First-principles data

## beta-gallia in C2/m, Br substituting for O (Br_O), threefold (two octahedral Ga neighbors) O site, charge +1, no free-carrier scattering, 1e20 defects/cm³
HSE06 (partly with r2SCAN force constants) + T-matrix and Boltzmann transport results
remark: the same calculation in r2SCAN missed its lab check on dopants that give free carriers; the defect's scattering is probably a little low; the longest shear waves are probably too slow
defect contribution to the mean phonon scattering rate at 1 THz: 0.50 ns⁻¹

## beta-silicon nitride, K substituting for Si (K_Si), charge -3, K relaxed off the site, like an interstitial beside a vacancy, no free-carrier scattering, 1e20 defects/cm³
HSE06 (partly with r2SCAN force constants) + T-matrix and Boltzmann transport results
remark: the same calculation in r2SCAN missed its lab check on dopants that give free carriers; the defect's scattering is probably a little low; this method makes the pure crystal's conductivity far too high; rough, as a distortion around the defect is nearly unstable
defect contribution to the mean phonon scattering rate at 2 THz: 1.5 ns⁻¹
defect contribution to the mean phonon scattering rate at 3 THz: 120 ns⁻¹
defect contribution to the mean phonon scattering rate at 4 THz: 27 ns⁻¹
defect contribution to the mean phonon scattering rate at 6 THz: 170 ns⁻¹
defect contribution to the mean phonon scattering rate at 8 THz: 240 ns⁻¹
defect contribution to the mean phonon scattering rate at 12 THz: 210 ns⁻¹

## 4H-SiC in P63mc, La on Si's site, 4H polytype, quasi-cubic (k) Si site, neutral, 1 unpaired electron, 1e20 defects/cm³
HSE06 (partly with r2SCAN force constants) + T-matrix and Boltzmann transport results
remark: the same calculation in r2SCAN missed its lab check; leaves out scattering by the defect's spin or reorientation; from a small supercell, whose images affect the defect strongly; the force constants are rough
defect contribution to the mean phonon scattering rate at 2 THz: 87 ns⁻¹
defect contribution to the mean phonon scattering rate at 3 THz: 310 ns⁻¹
defect contribution to the mean phonon scattering rate at 4 THz: 98 ns⁻¹
defect contribution to the mean phonon scattering rate at 6 THz: 59 ns⁻¹
defect contribution to the mean phonon scattering rate at 8 THz: 110 ns⁻¹
defect contribution to the mean phonon scattering rate at 12 THz: 100 ns⁻¹

## bixbyite indium sesquioxide, Ir substituting for In (Ir_In), S6-symmetric In site, charge +1, 1 unpaired electron, no free-carrier scattering, 1e20 defects/cm³
HSE06 (partly with r2SCAN force constants) + T-matrix and Boltzmann transport results
remark: the same calculation in r2SCAN missed its lab check on dopants that give free carriers; the defect's scattering is probably a little low; leaves out scattering by the defect's spin or reorientation
defect contribution to the mean phonon scattering rate at 0.5 THz: 0.015 ns⁻¹
defect contribution to the mean phonon scattering rate at 1 THz: 0.22 ns⁻¹
defect contribution to the mean phonon scattering rate at 1.5 THz: 1.1 ns⁻¹
defect contribution to the mean phonon scattering rate at 2 THz: 3.6 ns⁻¹
defect contribution to the mean phonon scattering rate at 3 THz: 15 ns⁻¹
defect contribution to the mean phonon scattering rate at 4 THz: 33 ns⁻¹

## zinc telluride, As substituting for Zn (As_Zn), charge +1, no free-carrier scattering, 1e20 defects/cm³
PBEsol (partly with r2SCAN force constants) + T-matrix and Boltzmann transport results
remark: the same calculation in r2SCAN missed its lab check on dopants that give free carriers; the defect's scattering is probably a little low; from a small supercell, whose images affect the defect strongly
defect contribution to the mean phonon scattering rate at 0.5 THz: 0.65 ns⁻¹
defect contribution to the mean phonon scattering rate at 1 THz: 38 ns⁻¹
defect contribution to the mean phonon scattering rate at 1.5 THz: 48 ns⁻¹
defect contribution to the mean phonon scattering rate at 2 THz: 29 ns⁻¹

## gallium(III) phosphide, C interstitial (Cᵢ), charge +1, 1 unpaired electron, no free-carrier scattering, 1e20 defects/cm³
r2SCAN + T-matrix and Boltzmann transport results
remark: this method missed its lab check on dopants that give free carriers; the defect's scattering is probably a little low; leaves out scattering by the defect's spin or reorientation
defect contribution to the mean phonon scattering rate at 0.5 THz: 0.042 ns⁻¹
defect contribution to the mean phonon scattering rate at 1 THz: 0.83 ns⁻¹
defect contribution to the mean phonon scattering rate at 1.5 THz: 6.7 ns⁻¹
defect contribution to the mean phonon scattering rate at 2 THz: 48 ns⁻¹
defect contribution to the mean phonon scattering rate at 3 THz: 63 ns⁻¹

## rhombohedral indium gallium zinc oxide in R3m, Ba substituting for In (Ba_In), ordered model, charge -1, no free-carrier scattering, 1e20 defects/cm³
r2SCAN + T-matrix and Boltzmann transport results
remark: this method missed its lab check on dopants that give free carriers; the defect's scattering is probably a little low; the real, disordered material conducts heat much less well
defect contribution to the mean phonon scattering rate at 0.5 THz: 0.019 ns⁻¹
defect contribution to the mean phonon scattering rate at 1 THz: 0.40 ns⁻¹
defect contribution to the mean phonon scattering rate at 1.5 THz: 25 ns⁻¹
defect contribution to the mean phonon scattering rate at 2 THz: 6.8 ns⁻¹
defect contribution to the mean phonon scattering rate at 3 THz: 54 ns⁻¹
defect contribution to the mean phonon scattering rate at 4 THz: 57 ns⁻¹

## C in Fd-3m, Ba on C's site, charge +2, 2 unpaired electrons, no free-carrier scattering, 1e20 defects/cm³
HSE06 (partly with r2SCAN force constants) + T-matrix and Boltzmann transport results
remark: the same calculation in r2SCAN missed its lab check on dopants that give free carriers; leaves out scattering by the defect's spin or reorientation; from a small supercell, whose images affect the defect strongly
defect contribution to the mean phonon scattering rate at 4 THz: 710 ns⁻¹
defect contribution to the mean phonon scattering rate at 6 THz: 67 ns⁻¹
defect contribution to the mean phonon scattering rate at 8 THz: 40 ns⁻¹
defect contribution to the mean phonon scattering rate at 12 THz: 69 ns⁻¹
defect contribution to the mean phonon scattering rate at 16 THz: 160 ns⁻¹
defect contribution to the mean phonon scattering rate at 24 THz: 160 ns⁻¹

## α-Al2O3 in R-3c, V on Al's site, charge +2, no free-carrier scattering, 1e20 defects/cm³
HSE06 (partly with r2SCAN force constants) + T-matrix and Boltzmann transport results
remark: the same calculation in r2SCAN missed its lab check on dopants that give free carriers; the defect's scattering is probably a little low
defect contribution to the mean phonon scattering rate at 2 THz: 0.57 ns⁻¹
defect contribution to the mean phonon scattering rate at 3 THz: 3.7 ns⁻¹
defect contribution to the mean phonon scattering rate at 4 THz: 19 ns⁻¹
defect contribution to the mean phonon scattering rate at 6 THz: 190 ns⁻¹
defect contribution to the mean phonon scattering rate at 8 THz: 150 ns⁻¹
defect contribution to the mean phonon scattering rate at 12 THz: 140 ns⁻¹

## gallium(III) arsenide, W substituting for Ga (W_Ga), neutral, 1 unpaired electron, 1e20 defects/cm³
HSE06 (partly with r2SCAN force constants) + T-matrix and Boltzmann transport results
remark: the same calculation in r2SCAN missed its lab check; leaves out scattering by the defect's spin or reorientation; from a small supercell, whose images affect the defect strongly; the force constants are rough
defect contribution to the mean phonon scattering rate at 0.5 THz: 0.063 ns⁻¹
defect contribution to the mean phonon scattering rate at 1 THz: 1.0 ns⁻¹
defect contribution to the mean phonon scattering rate at 1.5 THz: 6.9 ns⁻¹
defect contribution to the mean phonon scattering rate at 2 THz: 42 ns⁻¹
defect contribution to the mean phonon scattering rate at 3 THz: 40 ns⁻¹
defect contribution to the mean phonon scattering rate at 4 THz: 12 ns⁻¹

## aluminum nitride, Ru interstitial (Ruᵢ), charge +2, no free-carrier scattering, 1e20 defects/cm³
PBEsol (partly with r2SCAN force constants) + T-matrix and Boltzmann transport results
remark: the same calculation in r2SCAN missed its lab check on dopants that give free carriers; the defect's scattering is probably a little low
defect contribution to the mean phonon scattering rate at 2 THz: 2.7 ns⁻¹
defect contribution to the mean phonon scattering rate at 3 THz: 17 ns⁻¹
defect contribution to the mean phonon scattering rate at 4 THz: 66 ns⁻¹
defect contribution to the mean phonon scattering rate at 6 THz: 230 ns⁻¹
defect contribution to the mean phonon scattering rate at 8 THz: 170 ns⁻¹
defect contribution to the mean phonon scattering rate at 12 THz: 190 ns⁻¹

## indium(III) nitride, Zr substituting for In (Zr_In), charge +1, no free-carrier scattering, 1e20 defects/cm³
r2SCAN + T-matrix and Boltzmann transport results
remark: this method missed its lab check on dopants that give free carriers; the defect's scattering is probably a little low
defect contribution to the mean phonon scattering rate at 0.5 THz: 0.0060 ns⁻¹
defect contribution to the mean phonon scattering rate at 1 THz: 0.093 ns⁻¹
defect contribution to the mean phonon scattering rate at 1.5 THz: 0.47 ns⁻¹
defect contribution to the mean phonon scattering rate at 2 THz: 1.5 ns⁻¹
defect contribution to the mean phonon scattering rate at 3 THz: 11 ns⁻¹
defect contribution to the mean phonon scattering rate at 4 THz: 31 ns⁻¹

## zinc(II) oxide, vanadium substituting for Zn, charge +1, 2 unpaired electrons, no free-carrier scattering, 1e20 defects/cm³
HSE06 (partly with r2SCAN force constants) + T-matrix and Boltzmann transport results
remark: the same calculation in r2SCAN missed its lab check on dopants that give free carriers; the defect's scattering is probably a little low; leaves out scattering by the defect's spin or reorientation
defect contribution to the mean phonon scattering rate at 1.5 THz: 0.39 ns⁻¹
defect contribution to the mean phonon scattering rate at 2 THz: 1.1 ns⁻¹
defect contribution to the mean phonon scattering rate at 3 THz: 13 ns⁻¹
defect contribution to the mean phonon scattering rate at 4 THz: 12 ns⁻¹

## indium(III) arsenide, H substituting for As (H_As), neutral, H relaxed off the site, like an interstitial beside a vacancy, 1e20 defects/cm³
r2SCAN + T-matrix and Boltzmann transport results
remark: this method missed its lab check; the host's gap nearly or wholly closes in this functional
defect contribution to the mean phonon scattering rate at 0.5 THz: 0.39 ns⁻¹
defect contribution to the mean phonon scattering rate at 1 THz: 20 ns⁻¹
defect contribution to the mean phonon scattering rate at 1.5 THz: 59 ns⁻¹
defect contribution to the mean phonon scattering rate at 2 THz: 71 ns⁻¹